Simulation summary

## the reaction TiCl4* + H* → TiCl3* + HCl* on Si/Ti-terminated C54-TiSi2(131) (axes a < b < c)
harmonic transition-state theory on rev-vdW-DF2 results
remark: this method missed its lab check on barriers; only an estimate, as no saddle converged; a reactant or product has no intact minimum
log10 k_fwd (s⁻¹ per site, unit coverages) at 200 °C: 1.4
log10 k_fwd (s⁻¹ per site, unit coverages) at 300 °C: 3.5
log10 k_fwd (s⁻¹ per site, unit coverages) at 400 °C: 5.0

## reaction Ru(CH3)Cp(CO)2* + H* → Ru(CH3)(CO)2* + CpH* on Ru(0001)
harmonic transition-state theory on RPBE//rev-vdW-DF2 results
remark: only an estimate, as no saddle converged
log10 k_fwd (s⁻¹ per site, unit coverages) at 200 °C: 3.3
log10 k_fwd (s⁻¹ per site, unit coverages) at 300 °C: 5.2
log10 k_fwd (s⁻¹ per site, unit coverages) at 400 °C: 6.5
log10 of the backward rate constant in site⁻¹ s⁻¹ at 300 °C and unit coverages: 2.9

## H₂O* + F* → HF* + OH* on Rh(111)
harmonic transition-state theory on r²SCAN+rVV10//rev-vdW-DF2 results
remark: the same calculation in rev-vdW-DF2 missed its lab check on barriers; a lower minimum lies just before the saddle; the slab's lower magnetic state isn't used
log10 k_fwd (s⁻¹ per site, unit coverages) at 200 °C: 10.7
log10 k_fwd (s⁻¹ per site, unit coverages) at 300 °C: 11.2
log10 k_fwd (s⁻¹ per site, unit coverages) at 400 °C: 11.5

## the reaction Ti(HCl)(NH2)Cl3* → Ti(NH2)Cl3* + HCl* on N/Ti-terminated TiN(100)
harmonic transition-state theory on r²SCAN+rVV10//rev-vdW-DF2 results
remark: the same calculation in rev-vdW-DF2 missed its lab check on barriers; freeing the products takes more than this barrier; only an estimate, as no saddle converged; a reactant or product has no intact minimum
log10(k_1/s⁻¹), forward step, T = 200 °C: 10.8
log10(k_1/s⁻¹), forward step, T = 300 °C: 11.1
log10(k_1/s⁻¹), forward step, T = 400 °C: 11.2

## reaction CH3CH(CH3)NC(CH3)(O)NCH(CH3)CH3* → iPr-amd* + O* on Co(0001), iPr-amd: N,N'-diisopropylacetamidinate
harmonic transition-state theory on rev-vdW-DF2 results
remark: this method missed its lab check on barriers
log10(k_1/s⁻¹), forward step, T = 200 °C: 11.9
log10(k_1/s⁻¹), forward step, T = 300 °C: 12.2
log10(k_1/s⁻¹), forward step, T = 400 °C: 12.4
log10 of the backward rate constant in site⁻¹ s⁻¹ at 300 °C and unit coverages: -1.3

## N(CH₃)₂ loss from AlH(N(CH₃)₂)* to give AlH* + N(CH₃)₂* on Al₃Ti(110) (Al-terminated)
harmonic transition-state theory on optB88-vdW//rev-vdW-DF2 results
remark: the same calculation in rev-vdW-DF2 missed its lab check on barriers
log10(k_1/s⁻¹), forward step, T = 200 °C: 4.7
log10(k_1/s⁻¹), forward step, T = 300 °C: 6.3
log10(k_1/s⁻¹), forward step, T = 400 °C: 7.3
log10 of the backward rate constant in site⁻¹ s⁻¹ at 300 °C and unit coverages: 8.5

## cyclo[CH₂CH₂CH₂CH₂CH₂CH₂]* → cyclo[CH₂CH₂CH₂CH₂CH₂CH]* + H* on Si-terminated tetragonal WSi₂(112)
harmonic transition-state theory on r²SCAN+rVV10//rev-vdW-DF2 results
remark: the same calculation in rev-vdW-DF2 missed its lab check on barriers
log10(k_1/s⁻¹), forward step, T = 200 °C: 0.0
log10(k_1/s⁻¹), forward step, T = 300 °C: 2.1
log10(k_1/s⁻¹), forward step, T = 400 °C: 3.6
log10 of the backward rate constant in site⁻¹ s⁻¹ at 300 °C and unit coverages: -6.4
log10 of the reaction probability per gas-surface collision at 300 °C: -9.3

## loss of one H atom from adsorbed CHNH₂ to the Ni/Si-terminated NiSi(111) surface, leaving CHNH* and H*
harmonic transition-state theory on r²SCAN+rVV10//rev-vdW-DF2 results
remark: the same calculation in rev-vdW-DF2 missed its lab check on barriers
log10(k_1/s⁻¹), forward step, T = 200 °C: 3.9
log10(k_1/s⁻¹), forward step, T = 300 °C: 5.5
log10(k_1/s⁻¹), forward step, T = 400 °C: 6.7
log10 of the backward rate constant in site⁻¹ s⁻¹ at 300 °C and unit coverages: 1.2